compound; symmetry; case; method; remark; CBM depth below vacuum [eV]
(010) Al2 As2 In1 N1 surface; Cm, monoclinic; 7.5 Å thick film; LDA; -; 4.06
Bi2 Sb1 Sc1 Se6; -; As substitutional on Se (site 2 of 6) in a sheet, site fraction 1/24; HISS; doubtful; 6.12
(001) Br6 K2 V1 surface; C2/m, monoclinic; 17.8 Å thick film; HSE06; -; 5.01
KNaZnO2; C2/c; (001) surface, 6.7 Å film; r2SCAN+rVV10; -; 1.89
Ga3 In1 S1 Se3; Pm, monoclinic; free-standing 2D crystal, thickness 1 layer; rVV10; -; 4.56
(11-20) Li2 Mg1 N2 Zn1 surface; R3m, rhombohedral; 6.9 Å thick film; HSE06; -; 2.06
S1 Se1 Sn1 Zn1; -; free-standing 2D crystal; r2SCAN; doubtful; 3.82
Br1 Ca1 O1; C2/m, monoclinic; free-standing 2D crystal, thickness 1 layer; LDA; -; 5.15